crystal, symmetry, case, functional, remark, result
ordered InP0.875As0.125, "Fmm2, No. 42", -, SCAN0, -, theoretical band gap 2.00 eV
Hf2OsIn, "P4/mmm, No. 123", with the lattice vectors of Hf2FeIn, SCAN, doubtful, mean Fermi velocity 3.098 10⁵ m/s
FePt2Ni, "P4/mmm, No. 123", biaxially strained by -1.5% in the (001) plane, r2SCAN+SOC, -, theoretical band gap 0.00 eV
Sc2Pt6B, "Fm-3m, No. 225", -, MACE-MPA-0 (machine-learned potential), -, energy of formation -0.98 eV/atom
VTe, "Cmcm, No. 63", "+2.4% uniaxial deformation along [100], cell otherwise fixed", DFT (PBEsol), -, net moment 0.00 μB/atom
ZnNi2Br6, "P-31m, No. 162", with the lattice vectors of CdNi2Br6, r2SCAN+rVV10, -, elastic constant C44 5.03 GPa; largest spin moment on one atom 1.549 μB; Poisson's ratio (Hill average) 0.233
Ag2NiSn, "P4/nmm, No. 129", -, BEEF-vdW, without LO-TO splitting, top optical phonon 183 cm-1
HgScAu, "P-62m, No. 189", -, hybrid DFT (HSE06), -, volume 20.0 Å³/atom